Computed values

Cu2GaBSe4 (space group I-4), (100) surface, 10.7 Å film by DFT (LDA) => ionization potential 5.49 eV
RbFe2As2 (space group I4/mmm), K substituting for Rb, 1 in 5 by DFT-PBEsol => substitution energy -0.01 eV
Li2ClF (space group P4/mmm), (110) surface, 16.5 Å film by AM05 (remark: doubtful: the cells may differ in a second way, such as a distortion that only some of them made, so their differences needn't come from the stated change) => computed band gap 6.38 eV
Al4P2AsSb (space group Pm), Ge substituting for As, 1 in 4 by DFT (r2SCAN) (remark: doubtful) => substitution energy 1.77 eV
hexagonal YAuSn (space group P6$_3$mc, no. 186), (10-10) facet, 16.3 Å film by DFT-PBE => density of states within about 0.2 eV of the Fermi level 0.384 states/eV per atom
trigonal Zn$_4$SSe$_2$Te (space group P3m1, no. 156), (11-20) facet, 10.2 Å film by DFT-PBE => mean distance to the nearest neighbour 2.421 Å, distance between the film's outermost nuclei 9.133 Å, shortest distance between two atoms 2.260 Å
cubic BaZrO$_3$ (space group Pm-3m, no. 221) by HSE06@PBE => computed band gap 4.98 eV [observed: band gap 5.3 eV (cubic perovskite)]
monoclinic MoReS$_2$Se$_2$ (space group Cm, no. 8) by PBE+D3(BJ) => lattice constant a 12.58 Å, lattice constant b 3.175 Å, lattice constant c 5.546 Å, density 7.620 g/cm³, mean distance to the nearest neighbour 2.427 Å, β of the conventional cell 97.05 °
trigonal InAlN$_2$ (space group P3m1, no. 156) by PET-OMat-S (machine-learned potential) => formation energy -0.59 eV per atom
monoclinic Ta$_3$NbO$_{10}$ (space group Pm, no. 6), neutral Nb self-interstitial, 28-atom cell by DFT (r2SCAN) => largest spin moment on one atom 0.132 μB
trigonal Te (space group P3$_1$21, no. 152), (0001) facet, 11.9 Å film by DFT-PBE => ionization potential 5.33 eV [observed: Te (P3121): ionisation energy 4.9 eV (photoemission threshold)]
orthorhombic MoP$_2$ (space group Cmc2$_1$, no. 36), (010) facet, 11.1 Å film by vdW-DF2 => density of states within about 0.2 eV of the Fermi level 0.261 states/eV per atom